DFT results

| crystal | symmetry | functional | result |
|---|---|---|---|
| orthorhombic NiSnSb | No. 31 | DFT (r2SCAN) | mean Bader charge (Ni) -0.43 e; mean Bader charge (Sn) 0.38 e; mean Bader charge (Sb) 0.05 e |
| tetragonal Mn₂Ni₉As | No. 123 | DFT (r2SCAN) | states at the Fermi level per eV per atom of its element (Mn 3d) 0.20; states at the Fermi level per eV per atom of its element (Ni 3d) 0.54; states at the Fermi level per eV per atom of its element (As 4s) 0.035; states at the Fermi level per eV per atom of its element (As 4p) 0.33 |
| cubic zinc indium sulfide | - | DFT (r2SCAN) | electron density of states mass 0.15 m_e; effective density of conduction states at 300 K 1.5e+18 per cm³; distance to the next conduction band 0.16 eV; hole mass 1.6 m_e; hole density of states mass 10 m_e; effective density of valence states at 300 K 8e+20 per cm³ |
| tetragonal Zr₄FeZn | No. 124 | DFT (r2SCAN) | shear modulus 23.4 GPa; Young's modulus 65.2 GPa; Poisson ratio 0.39; density 6.86 g/cm³; hydrostatic bulk modulus 99.1 GPa; universal anisotropy index 0.29 |